First-principles data

According to rev-vdW-DF2, a freestanding sheet of ordered In0.5Ga0.5Se0.5Te0.5 (two layers, parallel, Se over Te) (remark: doubtful: the differences between the cells may be largely numerical noise or rounding) has an ionization energy of 4.73 eV. At the PBEsol+D3(BJ) level, ordered Sn0.5Ge0.5SSe (P3m1) (1 + 1 superlattice) shows a bulk elastic modulus of 48 GPa. At the PBEsol level, SnPbSeS (P4/mmm) shows a formation enthalpy of -0.49 eV/atom. According to LDA, a freestanding sheet of ordered InSe0.5S0.5 (two layers, turned 180°, Se over In) (remark: doubtful) has an electron affinity of 5.20 eV. According to PBE, ordered Ga0.5Al0.5N (Pmn2_1) has an average volume per atom of 11.2 Å³/atom. At the PBE level, Ta2PSbS2 (Cm) (remark: doubtful: the average over energy may be far from the value at the Fermi level itself, and can even change the other way) shows a DOS within ~0.4 eV of EF of 0.361 states/eV per atom. At the LDA level, a sheet of GeSb2S4 (two layers, parallel, S over Sb) shows a DOS within ~0.2 eV of EF of 0.121 states/eV per atom. According to PBE, Nb6GaSb (P-4m2) (2 + 2 superlattice) has a formation enthalpy of -0.23 eV/atom. According to PBE+D3(BJ), a freestanding sheet of NbS2 has a DOS within ~0.2 eV of EF of 0.858 states/eV per atom. According to PBEsol+U, MnCrN2F2 (Cmm2) (2 + 2 superlattice) has a computed E_gap of 0.00 eV. According to PBE+D3, a freestanding sheet of InSbTe3 (remark: doubtful) has an ionization energy of 4.60 eV. According to PBE, TiVGe2 (Immm) (remark: doubtful: it includes the strain energy of another functional's geometry) has a formation enthalpy of -0.29 eV/atom.